First-principles data

Formula	Case	Functional	Remark	Result
cluster of 2 Au atoms on the bare InP(110) surface	minimum-energy surface-parallel geometry	r2SCAN+rVV10	-	smallest Au-Au separation within the cluster 2.64 angstrom; shortest interatomic distance to P in the surface 2.35 angstrom; qB(cluster) -0.45 e; cluster-projected net spin moment, Hirshfeld scheme 0.0 μ_B; adhesion energy relative to the free cluster frozen in its supported geometry (positive = bound) 4.00 eV
a 6-atom Au cluster on bare RuO2(110)	lowest flat-lying form	PBEsol	the slab's magnetism may be an artefact	smallest Au-Au separation within the cluster 2.55 angstrom; shortest interatomic distance to O in the surface 2.15 angstrom; qB(cluster) 1.01 e; cluster-projected net spin moment, Hirshfeld scheme 0.0 μ_B; adhesion energy relative to the free cluster frozen in its supported geometry (positive = bound) 6.39 eV
a 3-atom Au cluster on bare CoSi2(111), ending in a Si-Co-Si trilayer	lowest heaped or upright form	r2SCAN+rVV10	-	smallest Au-Au separation within the cluster 2.61 angstrom; shortest interatomic distance to Si in the surface 2.49 angstrom; qB(cluster) -0.74 e; cluster-projected net spin moment, Hirshfeld scheme 0.0 μ_B; adhesion energy relative to the free cluster frozen in its supported geometry (positive = bound) 6.55 eV
a 5-atom Au cluster on TiN(111), with a full layer of F in the places of the next N	lowest flat-lying form	r2SCAN+rVV10	an idealized termination	smallest Au-Au separation within the cluster 2.58 angstrom; shortest interatomic distance to F in the surface 3.24 angstrom; qB(cluster) -0.13 e; cluster-projected net spin moment, Hirshfeld scheme 0.7 μ_B; adhesion energy relative to the free cluster frozen in its supported geometry (positive = bound) 0.98 eV